Simulation summary

rock-salt NaBr by PBE => theoretical electronic band gap 4.2 eV; vs measured: band gap 7.5 eV (NaCl structure)